Relaxed structures from a DFT study of Sc on Si's site at the Si core of the Frank partial of vacancy type in SiC (P63mc)

They can include metastable forms and reference structures, such as a clean host or a free molecule. Learned potentials proposed many of the starting structures, and made any amorphous part.

The defect in the perfect supercell (C384ScSi383, charge -1), relaxed in r2SCAN:
768
Lattice="15.992 -20.1532 0 15.992 20.1532 0 0 0 12.3107" pbc="T T T"
Si 15.992 -20.12 0.002
Si 17.768 -17.625 0.001
C 17.77 -15.728 -0.001
C 10.661 -13.227 0
C 15.992 -13.221 -0.001
Si 14.215 -12.594 0
Si 19.546 -12.594 0
C 8.885 -10.703 0
C 14.215 -10.698 0
C 19.546 -10.699 0
Si 10.662 -10.078 0
Si 15.992 -10.076 0
Si 21.323 -10.077 0
C 10.664 -8.189 0
C 15.992 -8.187 0
C 21.322 -8.188 0
Si 7.111 -7.561 -0.001
Si 12.44 -7.558 0
Si 17.769 -7.557 0
Si 23.099 -7.558 0
C 12.442 -5.663 0
C 17.769 -5.663 0
C 23.097 -5.664 0
Si 5.342 -5.042 0
Si 10.665 -5.04 0
Si 15.993 -5.039 0
Si 21.322 -5.039 0
Si 26.653 -5.039 0
C 10.669 -3.152 -0.001
C 15.993 -3.151 0
C 21.319 -3.151 0
C 26.645 -3.151 -0.001
Si 3.593 -2.532 0.005
Si 14.217 -2.52 0
Si 19.545 -2.52 0
Si 24.873 -2.52 0.001
C 3.56 -0.623 0.003
C 8.889 -0.625 0
C 14.217 -0.625 0
C 19.544 -0.625 0
C 24.872 -0.625 0
Si 5.331 -0.002 0.001
Si 10.663 -0.002 0
Si 15.992 -0.002 0
Si 21.322 -0.001 0
Si 26.653 -0.003 0
C 5.336 1.891 0
C 10.664 1.887 0
C 15.993 1.886 0
C 21.322 1.887 0
C 26.652 1.888 0
Si 7.109 2.519 -0.001
Si 12.439 2.518 0
Si 17.769 2.518 0
Si 23.099 2.518 0
Si 28.432 2.518 0
C 7.111 4.415 -0.001
C 12.439 4.412 0
C 17.769 4.411 0
C 23.099 4.412 0
C 28.43 4.416 0
Si 5.333 5.041 -0.001
Si 10.662 5.036 0
Si 15.992 5.036 0
Si 21.323 5.036 0
Si 26.654 5.037 0
C 10.661 6.924 0
C 15.992 6.922 0
C 21.323 6.923 0
Si 8.884 7.556 0
Si 14.215 7.555 0
Si 19.546 7.556 0
Si 24.877 7.556 0
C 14.215 9.447 0
C 19.547 9.448 0
C 8.883 9.451 0
Si 10.661 10.074 0
Si 15.992 10.075 0
C 10.659 11.962 0
Si 12.438 12.594 0
Si 17.769 12.598 0.001
C 12.434 14.487 -0.001
C 17.769 14.489 0.001
Si 15.104 -17.625 1.539
C 15.102 -15.728 1.539
Si 13.326 -15.113 1.539
Si 18.66 -15.112 1.539
C 13.325 -13.223 1.539
C 18.658 -13.222 1.539
Si 11.549 -12.595 1.539
Si 16.881 -12.594 1.539
C 11.55 -10.7 1.539
C 16.881 -10.698 1.539
C 22.211 -10.7 1.539
Si 7.997 -10.079 1.539
Si 13.327 -10.077 1.539
Si 18.657 -10.076 1.539
C 8 -8.192 1.539
C 13.328 -8.188 1.539
C 18.657 -8.188 1.539
C 23.986 -8.19 1.539
Si 9.775 -7.559 1.539
Si 15.104 -7.557 1.539
Si 20.434 -7.558 1.539
Si 25.765 -7.558 1.539
C 9.78 -5.665 1.539
C 15.105 -5.663 1.539
C 20.433 -5.663 1.539
C 25.762 -5.664 1.539
Si 8.002 -5.042 1.539
Si 13.329 -5.04 1.539
Si 18.657 -5.039 1.539
Si 23.987 -5.04 1.539
C 2.88 -3.222 1.539
C 8.011 -3.153 1.539
C 13.331 -3.151 1.539
C 18.656 -3.151 1.539
C 23.982 -3.151 1.539
C 29.314 -3.15 1.539
Si 6.232 -2.524 1.539
Si 11.554 -2.52 1.539
Si 16.881 -2.52 1.539
Si 22.209 -2.52 1.539
Si 27.542 -2.521 1.539
C 6.225 -0.626 1.539
C 11.553 -0.625 1.539
C 16.881 -0.625 1.539
C 22.208 -0.625 1.539
C 27.538 -0.625 1.539
C 0.889 -0.414 1.539
Si 2.665 0.033 1.539
Si 7.998 -0.003 1.539
Si 13.328 -0.002 1.539
Si 18.657 -0.001 1.539
Si 23.987 -0.002 1.539
Si 29.323 -0.008 1.539
C 2.687 1.925 1.539
C 8 1.888 1.539
C 13.328 1.886 1.539
C 18.657 1.887 1.539
C 23.986 1.888 1.539
C 29.318 1.889 1.539
Si 4.452 2.534 1.539
Si 9.774 2.518 1.539
Si 15.104 2.518 1.539
Si 20.434 2.518 1.539
Si 25.765 2.518 1.539
C 4.451 4.428 1.539
C 9.774 4.413 1.539
C 15.104 4.411 1.539
C 20.434 4.412 1.539
C 25.764 4.414 1.539
Si 7.997 5.037 1.539
Si 13.327 5.036 1.539
Si 18.658 5.036 1.539
Si 23.988 5.036 1.539
C 7.996 6.926 1.539
C 13.326 6.923 1.539
C 18.658 6.923 1.539
C 23.988 6.924 1.539
Si 6.219 7.558 1.539
Si 11.55 7.555 1.539
Si 16.881 7.555 1.539
Si 22.212 7.555 1.539
C 11.549 9.449 1.539
C 16.881 9.447 1.539
C 22.213 9.448 1.539
Si 7.996 10.075 1.539
Si 13.327 10.074 1.539
Si 18.658 10.075 1.539
C 13.325 11.96 1.539
C 18.661 11.96 1.539
Si 15.103 12.597 1.539
Si 20.446 12.581 1.539
C 15.101 14.486 1.539
C 20.465 14.456 1.539
Si 13.329 15.117 1.539
Si 18.693 15.105 1.539
Sc 16.886 17.631 1.54
Si 15.992 -20.119 3.076
C 15.981 -18.227 3.096
Si 17.768 -17.625 3.077
C 17.77 -15.728 3.079
Si 15.991 -15.112 3.08
C 10.661 -13.227 3.078
C 15.992 -13.221 3.078
C 21.324 -13.223 3.079
Si 14.215 -12.594 3.078
Si 19.546 -12.594 3.078
C 8.885 -10.703 3.078
C 14.215 -10.698 3.078
C 19.546 -10.699 3.078
Si 10.662 -10.078 3.078
Si 15.992 -10.076 3.078
Si 21.323 -10.077 3.078
C 10.664 -8.189 3.078
C 15.992 -8.187 3.078
C 21.322 -8.188 3.078
Si 7.111 -7.561 3.079
Si 12.44 -7.558 3.078
Si 17.769 -7.557 3.078
Si 23.099 -7.558 3.078
C 7.12 -5.668 3.08
C 12.442 -5.663 3.078
C 17.769 -5.663 3.078
C 23.096 -5.664 3.077
Si 5.342 -5.042 3.077
Si 10.665 -5.04 3.078
Si 15.993 -5.039 3.078
Si 21.322 -5.039 3.078
Si 26.653 -5.039 3.078
C 5.376 -3.153 3.098
C 10.669 -3.152 3.078
C 15.993 -3.151 3.078
C 21.319 -3.151 3.077
C 26.645 -3.151 3.078
Si 3.593 -2.532 3.073
Si 8.892 -2.521 3.079
Si 14.217 -2.52 3.078
Si 19.545 -2.52 3.078
Si 24.873 -2.52 3.077
C 3.56 -0.623 3.075
C 8.889 -0.625 3.078
C 14.217 -0.625 3.078
C 19.544 -0.625 3.078
C 24.872 -0.625 3.078
C 30.205 -0.623 3.082
Si 5.332 -0.002 3.077
Si 10.663 -0.002 3.078
Si 15.992 -0.002 3.078
Si 21.322 -0.001 3.078
Si 26.653 -0.003 3.078
C 5.336 1.891 3.078
C 10.664 1.887 3.078
C 15.993 1.886 3.078
C 21.322 1.887 3.078
C 26.652 1.888 3.078
Si 7.109 2.519 3.079
Si 12.439 2.518 3.078
Si 17.769 2.518 3.078
Si 23.099 2.518 3.078
Si 28.432 2.518 3.078
C 7.111 4.415 3.078
C 12.439 4.412 3.078
C 17.769 4.411 3.078
C 23.099 4.412 3.078
C 28.43 4.416 3.078
Si 5.333 5.041 3.079
Si 10.662 5.036 3.078
Si 15.992 5.036 3.078
Si 21.323 5.036 3.078
Si 26.654 5.037 3.078
C 10.661 6.924 3.077
C 15.992 6.922 3.078
C 21.323 6.923 3.078
Si 8.884 7.556 3.078
Si 14.215 7.555 3.078
Si 19.546 7.556 3.078
Si 24.877 7.556 3.078
C 14.215 9.447 3.078
C 19.547 9.448 3.078
C 8.883 9.451 3.078
Si 10.661 10.074 3.078
Si 15.992 10.075 3.077
Si 21.325 10.071 3.08
C 10.659 11.962 3.078
C 15.991 11.959 3.079
C 21.329 11.954 3.082
Si 12.438 12.594 3.078
Si 17.769 12.598 3.077
C 12.434 14.487 3.079
C 17.769 14.489 3.076
Si 15.973 15.105 3.105
Si 14.199 17.621 3.109
C 15.885 16.931 3.251
Si 15.098 -17.618 4.624
C 15.099 -15.725 4.623
Si 13.324 -15.111 4.618
Si 18.657 -15.113 4.617
C 13.325 -13.222 4.617
C 18.658 -13.223 4.617
Si 11.549 -12.595 4.617
Si 16.881 -12.593 4.617
C 11.55 -10.7 4.617
C 16.881 -10.698 4.617
C 22.211 -10.7 4.617
Si 7.997 -10.079 4.617
Si 13.327 -10.077 4.617
Si 18.657 -10.076 4.617
C 8 -8.192 4.618
C 13.328 -8.188 4.617
C 18.657 -8.188 4.617
C 23.986 -8.19 4.617
Si 9.775 -7.559 4.617
Si 15.104 -7.557 4.617
Si 20.434 -7.558 4.616
Si 25.764 -7.559 4.616
C 9.78 -5.665 4.618
C 15.106 -5.663 4.617
C 20.433 -5.663 4.616
C 25.76 -5.665 4.616
Si 8.003 -5.04 4.618
Si 13.329 -5.04 4.617
Si 18.657 -5.039 4.616
Si 23.986 -5.04 4.616
C 8.015 -3.151 4.624
C 13.331 -3.151 4.617
C 18.656 -3.151 4.616
C 23.981 -3.151 4.616
C 29.277 -3.154 4.637
C 2.667 -3.148 4.614
Si 6.239 -2.521 4.625
Si 11.554 -2.52 4.617
Si 16.881 -2.52 4.616
Si 22.208 -2.52 4.616
Si 27.523 -2.522 4.626
C 0.885 -0.623 4.616
C 6.226 -0.624 4.619
C 11.553 -0.625 4.617
C 16.881 -0.625 4.616
C 22.208 -0.625 4.616
C 27.535 -0.624 4.619
Si 2.664 -0.008 4.612
Si 7.999 -0.001 4.617
Si 13.328 -0.002 4.617
Si 18.657 -0.001 4.616
Si 23.986 -0.002 4.616
Si 29.319 -0.002 4.616
C 2.665 1.889 4.615
C 8 1.888 4.617
C 13.328 1.886 4.617
C 18.657 1.886 4.616
C 23.986 1.888 4.616
C 29.315 1.892 4.62
Si 4.441 2.518 4.615
Si 9.774 2.518 4.617
Si 15.104 2.518 4.617
Si 20.434 2.518 4.616
Si 25.765 2.518 4.616
C 4.443 4.416 4.616
C 9.774 4.413 4.617
C 15.104 4.411 4.616
C 20.434 4.412 4.617
C 25.764 4.414 4.617
Si 7.997 5.037 4.617
Si 13.327 5.035 4.617
Si 18.658 5.036 4.617
Si 23.988 5.036 4.617
C 7.996 6.926 4.617
C 13.326 6.923 4.616
C 18.658 6.923 4.617
C 23.988 6.924 4.617
Si 6.22 7.558 4.617
Si 11.549 7.554 4.617
Si 16.881 7.555 4.616
Si 22.212 7.555 4.617
C 11.547 9.446 4.617
C 16.881 9.447 4.616
C 22.213 9.447 4.618
Si 7.996 10.075 4.617
Si 13.324 10.07 4.617
Si 18.658 10.075 4.616
C 13.32 11.952 4.618
C 18.659 11.961 4.617
Si 15.098 12.58 4.625
Si 20.435 12.595 4.616
C 15.088 14.454 4.637
C 20.438 14.488 4.615
Si 13.32 15.11 4.623
Si 18.655 15.118 4.612
Si 16.858 17.621 4.637
C 15.989 -18.26 6.157
Si 17.768 -17.635 6.154
C 17.768 -15.736 6.155
Si 15.991 -15.111 6.157
C 10.661 -13.226 6.155
C 15.993 -13.221 6.157
C 21.323 -13.226 6.155
Si 14.215 -12.594 6.155
Si 19.546 -12.595 6.156
C 8.886 -10.702 6.156
C 14.216 -10.699 6.155
C 19.546 -10.699 6.156
Si 10.662 -10.077 6.156
Si 15.992 -10.076 6.155
Si 21.322 -10.077 6.155
C 10.664 -8.189 6.156
C 15.993 -8.187 6.155
C 21.321 -8.189 6.155
Si 7.108 -7.558 6.155
Si 12.44 -7.558 6.156
Si 17.769 -7.557 6.155
Si 23.098 -7.558 6.155
C 7.112 -5.664 6.156
C 12.443 -5.663 6.156
C 17.769 -5.663 6.155
C 23.095 -5.664 6.155
Si 5.331 -5.038 6.154
Si 10.666 -5.039 6.156
Si 15.993 -5.039 6.155
Si 21.321 -5.039 6.155
Si 26.646 -5.041 6.157
C 5.338 -3.15 6.156
C 10.671 -3.151 6.158
C 15.994 -3.151 6.155
C 21.317 -3.151 6.155
C 26.633 -3.152 6.161
Si 3.554 -2.521 6.152
Si 8.894 -2.52 6.159
Si 14.218 -2.52 6.155
Si 19.544 -2.52 6.155
Si 24.866 -2.521 6.158
C 3.556 -0.624 6.156
C 8.89 -0.625 6.156
C 14.217 -0.625 6.155
C 19.544 -0.625 6.155
C 24.87 -0.625 6.156
C 30.204 -0.626 6.156
Si 0 -0.002 6.153
Si 5.331 -0.003 6.155
Si 10.664 -0.002 6.156
Si 15.993 -0.002 6.155
Si 21.321 -0.001 6.155
Si 26.65 -0.001 6.156
C 5.332 1.889 6.155
C 10.664 1.887 6.156
C 15.993 1.886 6.155
C 21.321 1.887 6.155
C 26.649 1.889 6.156
Si 7.107 2.518 6.155
Si 12.439 2.518 6.155
Si 17.769 2.518 6.155
Si 23.099 2.518 6.155
Si 28.428 2.519 6.156
C 7.108 4.414 6.155
C 12.439 4.412 6.155
C 17.769 4.411 6.155
C 23.099 4.413 6.155
C 28.427 4.416 6.156
Si 5.33 5.037 6.155
Si 10.662 5.035 6.156
Si 15.992 5.035 6.155
Si 21.323 5.036 6.155
Si 26.652 5.037 6.156
C 10.661 6.923 6.156
C 15.992 6.922 6.155
C 21.323 6.923 6.156
Si 8.884 7.556 6.156
Si 14.215 7.554 6.155
Si 19.546 7.556 6.155
Si 24.877 7.557 6.156
C 8.883 9.45 6.156
C 14.215 9.446 6.155
C 19.547 9.449 6.155
Si 10.66 10.073 6.155
Si 15.994 10.069 6.157
Si 21.323 10.075 6.155
C 10.657 11.96 6.156
C 15.993 11.951 6.159
C 21.325 11.962 6.156
Si 12.435 12.591 6.156
Si 17.768 12.595 6.155
C 12.427 14.483 6.159
C 17.767 14.488 6.155
Si 15.985 15.111 6.158
C 15.988 17 6.183
Si 14.208 17.628 6.159
Si 15.103 -17.634 7.694
C 15.102 -15.735 7.694
Si 13.326 -15.115 7.694
Si 18.656 -15.116 7.694
C 13.326 -13.225 7.694
C 18.658 -13.225 7.694
Si 11.55 -12.596 7.694
Si 16.882 -12.593 7.694
C 11.551 -10.701 7.694
C 16.881 -10.698 7.694
C 22.21 -10.702 7.694
Si 7.996 -10.078 7.694
Si 13.327 -10.077 7.694
Si 18.658 -10.076 7.694
C 7.998 -8.19 7.694
C 13.328 -8.188 7.694
C 18.657 -8.188 7.694
C 23.984 -8.191 7.694
Si 9.774 -7.558 7.694
Si 15.105 -7.557 7.694
Si 20.434 -7.558 7.694
Si 25.762 -7.56 7.694
C 9.777 -5.663 7.694
C 15.106 -5.663 7.694
C 20.433 -5.663 7.694
C 25.755 -5.667 7.694
Si 7.998 -5.039 7.694
Si 13.33 -5.039 7.694
Si 18.657 -5.039 7.694
Si 23.982 -5.04 7.694
C 8.003 -3.15 7.694
C 13.333 -3.151 7.694
C 18.656 -3.151 7.694
C 23.974 -3.152 7.694
C 29.306 -3.155 7.694
C 2.668 -3.15 7.694
Si 6.221 -2.52 7.694
Si 11.557 -2.52 7.694
Si 16.881 -2.52 7.694
Si 22.204 -2.52 7.694
Si 27.532 -2.522 7.694
C 0.888 -0.623 7.694
C 6.223 -0.624 7.694
C 11.554 -0.625 7.694
C 16.881 -0.625 7.694
C 22.206 -0.625 7.694
C 27.537 -0.625 7.694
Si 2.665 -0.003 7.694
Si 7.998 -0.002 7.694
Si 13.329 -0.001 7.694
Si 18.657 -0.001 7.694
Si 23.985 -0.001 7.694
Si 29.318 -0.003 7.694
C 2.665 1.889 7.694
C 7.998 1.888 7.694
C 13.329 1.887 7.694
C 18.657 1.886 7.694
C 23.985 1.888 7.694
C 29.316 1.889 7.694
Si 4.441 2.517 7.694
Si 9.773 2.518 7.694
Si 15.105 2.518 7.694
Si 20.434 2.518 7.694
Si 25.763 2.519 7.694
C 4.442 4.415 7.694
C 9.774 4.412 7.694
C 15.104 4.411 7.694
C 20.434 4.411 7.694
C 25.762 4.414 7.694
Si 7.996 5.036 7.694
Si 13.327 5.035 7.694
Si 18.658 5.035 7.694
Si 23.987 5.037 7.694
C 7.996 6.925 7.694
C 13.326 6.922 7.694
C 18.658 6.922 7.694
C 23.988 6.925 7.694
Si 6.219 7.557 7.694
Si 11.55 7.555 7.694
Si 16.881 7.553 7.694
Si 22.211 7.556 7.694
C 11.548 9.448 7.694
C 16.883 9.443 7.694
C 22.212 9.45 7.694
Si 7.995 10.074 7.694
Si 13.326 10.072 7.694
Si 18.658 10.075 7.694
C 13.324 11.957 7.694
C 18.658 11.961 7.694
Si 15.102 12.589 7.694
Si 20.434 12.596 7.694
C 15.097 14.481 7.694
C 20.436 14.489 7.694
Si 13.321 15.109 7.694
Si 18.654 15.115 7.694
Si 16.877 17.631 7.694
C 15.989 -18.26 9.232
Si 17.768 -17.635 9.234
C 17.768 -15.736 9.233
Si 15.991 -15.111 9.231
C 10.661 -13.226 9.233
C 15.993 -13.221 9.232
C 21.323 -13.226 9.233
Si 14.215 -12.594 9.233
Si 19.546 -12.595 9.233
C 8.886 -10.702 9.232
C 14.216 -10.699 9.233
C 19.546 -10.699 9.233
Si 10.662 -10.077 9.233
Si 15.992 -10.076 9.233
Si 21.322 -10.077 9.233
C 10.664 -8.189 9.232
C 15.993 -8.187 9.233
C 21.321 -8.189 9.233
Si 7.108 -7.558 9.233
Si 12.44 -7.558 9.233
Si 17.769 -7.557 9.233
Si 23.098 -7.558 9.233
C 7.112 -5.664 9.233
C 12.443 -5.663 9.232
C 17.769 -5.663 9.233
C 23.095 -5.664 9.234
Si 5.331 -5.038 9.234
Si 10.666 -5.039 9.232
Si 15.993 -5.039 9.233
Si 21.321 -5.039 9.233
Si 26.646 -5.041 9.231
C 5.338 -3.15 9.232
C 10.671 -3.151 9.231
C 15.994 -3.151 9.233
C 21.317 -3.151 9.234
C 26.633 -3.152 9.227
Si 3.554 -2.521 9.236
Si 8.894 -2.52 9.23
Si 14.218 -2.52 9.233
Si 19.544 -2.52 9.233
Si 24.866 -2.521 9.23
C 3.556 -0.624 9.233
C 8.89 -0.625 9.232
C 14.217 -0.625 9.233
C 19.544 -0.625 9.233
C 24.87 -0.625 9.232
C 30.204 -0.626 9.232
Si 0 -0.002 9.235
Si 5.331 -0.003 9.234
Si 10.664 -0.002 9.233
Si 15.993 -0.002 9.233
Si 21.321 -0.001 9.233
Si 26.65 -0.001 9.232
C 5.332 1.889 9.233
C 10.664 1.887 9.233
C 15.993 1.886 9.233
C 21.321 1.887 9.233
C 26.649 1.889 9.232
Si 7.107 2.518 9.233
Si 12.439 2.518 9.233
Si 17.769 2.518 9.233
Si 23.099 2.518 9.233
Si 28.428 2.519 9.232
C 7.108 4.414 9.233
C 12.439 4.412 9.233
C 17.769 4.411 9.233
C 23.099 4.413 9.233
C 28.427 4.416 9.232
Si 5.33 5.037 9.233
Si 10.662 5.036 9.233
Si 15.992 5.035 9.233
Si 21.323 5.036 9.233
Si 26.652 5.037 9.233
C 10.661 6.923 9.233
C 15.992 6.922 9.233
C 21.323 6.924 9.233
Si 8.884 7.556 9.233
Si 14.215 7.554 9.233
Si 19.546 7.556 9.233
Si 24.876 7.557 9.233
C 8.883 9.45 9.233
C 14.215 9.446 9.233
C 19.547 9.449 9.233
Si 10.66 10.073 9.233
Si 15.994 10.069 9.231
Si 21.323 10.075 9.233
C 10.657 11.96 9.233
C 15.993 11.951 9.229
C 21.325 11.962 9.233
Si 12.435 12.591 9.232
Si 17.768 12.595 9.234
C 12.427 14.483 9.23
C 17.767 14.488 9.233
Si 15.985 15.111 9.23
C 15.988 17 9.206
Si 14.208 17.628 9.229
Si 15.098 -17.618 10.765
C 15.099 -15.724 10.766
Si 13.324 -15.111 10.77
Si 18.657 -15.113 10.772
C 13.325 -13.222 10.771
C 18.658 -13.223 10.771
Si 11.549 -12.595 10.772
Si 16.881 -12.593 10.772
C 11.55 -10.7 10.772
C 16.881 -10.698 10.772
C 22.211 -10.7 10.771
Si 7.997 -10.079 10.771
Si 13.327 -10.077 10.772
Si 18.657 -10.076 10.772
C 8 -8.192 10.77
C 13.328 -8.188 10.772
C 18.657 -8.188 10.772
C 23.986 -8.19 10.772
Si 9.775 -7.559 10.771
Si 15.104 -7.557 10.772
Si 20.434 -7.558 10.772
Si 25.764 -7.559 10.772
C 9.78 -5.665 10.77
C 15.106 -5.663 10.772
C 20.433 -5.663 10.772
C 25.76 -5.665 10.772
Si 8.003 -5.04 10.77
Si 13.329 -5.04 10.772
Si 18.657 -5.039 10.772
Si 23.986 -5.04 10.772
C 8.015 -3.151 10.765
C 13.331 -3.151 10.772
C 18.656 -3.151 10.772
C 23.981 -3.151 10.772
C 29.278 -3.154 10.751
C 2.667 -3.149 10.775
Si 6.239 -2.521 10.764
Si 11.554 -2.52 10.771
Si 16.881 -2.52 10.772
Si 22.208 -2.52 10.772
Si 27.523 -2.522 10.762
C 0.885 -0.623 10.772
C 6.226 -0.624 10.77
C 11.553 -0.625 10.772
C 16.881 -0.625 10.772
C 22.208 -0.625 10.772
C 27.535 -0.624 10.77
Si 2.664 -0.008 10.776
Si 7.999 -0.001 10.771
Si 13.328 -0.002 10.772
Si 18.657 -0.001 10.772
Si 23.986 -0.002 10.772
Si 29.319 -0.002 10.772
C 2.665 1.889 10.773
C 8 1.888 10.771
C 13.328 1.886 10.772
C 18.657 1.886 10.772
C 23.986 1.888 10.772
C 29.315 1.892 10.769
Si 4.441 2.518 10.774
Si 9.774 2.518 10.771
Si 15.104 2.518 10.772
Si 20.434 2.518 10.772
Si 25.765 2.518 10.772
C 4.443 4.416 10.773
C 9.774 4.413 10.772
C 15.104 4.411 10.772
C 20.434 4.412 10.772
C 25.764 4.414 10.772
Si 7.997 5.037 10.771
Si 13.327 5.036 10.772
Si 18.658 5.036 10.772
Si 23.988 5.036 10.772
C 7.996 6.926 10.771
C 13.326 6.923 10.772
C 18.658 6.923 10.772
C 23.988 6.924 10.772
Si 6.22 7.558 10.771
Si 11.549 7.554 10.772
Si 16.881 7.555 10.772
Si 22.212 7.555 10.771
C 11.547 9.446 10.772
C 16.881 9.447 10.772
C 22.213 9.447 10.77
Si 7.996 10.075 10.772
Si 13.324 10.07 10.772
Si 18.658 10.075 10.772
C 13.32 11.952 10.771
C 18.659 11.961 10.772
Si 15.098 12.58 10.764
Si 20.435 12.595 10.773
C 15.088 14.454 10.752
C 20.438 14.488 10.773
Si 13.32 15.11 10.765
Si 18.655 15.118 10.776
Si 16.858 17.621 10.752
C 15.886 16.931 12.139
C 15.98 -18.227 12.293
Si 15.991 -15.112 12.309
C 21.324 -13.223 12.309
C 7.12 -5.668 12.308
C 5.375 -3.153 12.291
Si 8.892 -2.521 12.309
C 30.205 -0.623 12.306
Si 21.325 10.071 12.309
C 15.991 11.959 12.309
C 21.329 11.954 12.307
Si 15.973 15.105 12.283
Si 14.2 17.621 12.28
